Calculated properties

## initially clean cubic TaN(100) after adsorption of 15.6 F atoms per nm², removal of one surface atom as TaF5(g), 0.77 nm² cell
r2SCAN+rVV10 results
remark: not checked against measurements; a rebuilt layer, which a real surface needn't reach; an upper bound; r2SCAN+rVV10's magnetism here may be an artefact; the slab may be too thin; the starting surface has a lower form
removal energy (at the easiest site found, with any ligands taken from the surface): 6.91 eV

## chlorinated m-HfO2(-111), Cl areal density 9.2 × 10¹⁴ cm⁻², reaction Hf(CF3COO)2* + Cl* + CF3COOH(g) → Hf(CF3COO)3* + HCl(g) at a top Hf atom (originally bonded to 4 O and 3 Cl), 1.31 nm² cell
HSE06-D3(BJ)//r2SCAN+rVV10 results
remark: not checked against measurements; includes the strain of a crowded layer; may include a rearrangement of the surface
reaction energy of the ligand's uptake: -0.23 eV

## rutile titanium dioxide, Na_Ti defect
DFT-r2SCAN results
Bader charge of the Na atom (defect charge -1): 0.87 e

## second transition state in the aqueous oxidation of the Ge-Ge bond of Ge(GeH3)(OH)F-GeH3 (a cluster model of germanium) by H2O2, 3 further explicit waters, etchant at 1 mol/L, multistep oxidation; at this point: Ge-O forms, Ge-Ge breaks and O-O breaks
B3LYP-D4/C-PCM results
Ge-Ge distance (bond to the leaving group): 2.547 Å
magnitude of the imaginary frequency: 488 cm-1

## CN(ads) on CHC-precovered Ir(211) with a CHC areal density of 3.7 × 10^14 cm⁻², 1.09 nm² cell
rev-vdW-DF2 results
remark: this method missed its lab check on clean surfaces; the search may have missed a lower arrangement of the layer
formation energy (against CH4(g), NH3(g) and H2(g)): 2.07 eV
change in adsorption energy from the clean surface (positive if weaker): 0.50 eV

## reaction cyclo[C(CH3)(CHC(CH3)(O))OSi]* → SiOC(CH3)(CHC(CH3)(O))* on Rh(100)
r2SCAN+rVV10//rev-vdW-DF2 results
remark: not checked against measurements
reaction energy (each species adsorbed separately): 0.58 eV

## HfAl2O5 (amorphous), one H2 molecule, at one cell's lowest site, centred 2.27 Å from the nearest atom of the undisturbed glass, closest contact H to O 2.03 Å, at rest
r2SCAN+rVV10 results
remark: a learned potential made the glass; for the intact gas, which may also react with the glass
harmonic wavenumber of the guest with the glass held still (highest mode): 4220 cm-1
harmonic wavenumber of the guest with the glass held still (2nd highest mode): 890 cm-1
harmonic wavenumber of the guest with the glass held still (3rd highest mode): 630 cm-1
harmonic wavenumber of the guest with the glass held still (4th highest mode): 570 cm-1
harmonic wavenumber of the guest with the glass held still (5th highest mode): 530 cm-1
harmonic wavenumber of the guest with the glass held still (6th highest mode): 350 cm-1

## non-crystalline Ga-Zn oxide of metal composition Ga:Zn = 1:1, O atom (neighbours Ga at 1.87 Å (which has 4 O), Ga at 1.93 Å (3 O), Zn at 2.10 Å (4 O); 2.94 Å from the defect) at an O vacancy (charge 0; the missing O was bonded to 2 Ga and 1 Zn; nearest metals Ga at 1.2 Å, Ga at 1.6 Å, Zn at 2.1 Å, Zn at 2.8 Å and Ga at 3.2 Å), 1 eV broadening, energy scale calibrated to ZnO's measured peak
LAK with a full core hole on r2SCAN geometries results
remark: not checked against measurements; a learned potential made the glass
peak cross-section of the O K-edge absorption (1st of 2 peaks): 1.42 Mb
peak cross-section of the O K-edge absorption (2nd of 2 peaks): 0.75 Mb